compound	system	functional	remark	reaction energy referenced to isolated reactants, with the products fully separated [eV]
a Si dangling bond (backed by two Si and one O) near the interface of SiO2 on Si0.75Ge0.25(001) strained to Si	0.7 Å into the Si0.75Ge0.25 from interface 2, total charge 0, reaction: Si• + HF → Si-F + H	HISS	one path at one site in one model; not checked against measurements	0.21
interface model 2 of SiO2 on Si(001)	Si dangling bond (backed by three Si, a model of the Pb1 centre) near the interface, 1.1 Å into the Si from interface 2, total charge 0, reaction: Si• + H2 → Si-H + H	HISS	one path at one site in one model; the same calculation in HSE06 missed its lab check	1.15